Calculated properties

At the r²SCAN+U level, copper manganese fluoride (Cu2MnF8) in Fmm2, #42 shows a magnetic moment per atom of 0.00 μ_B/atom.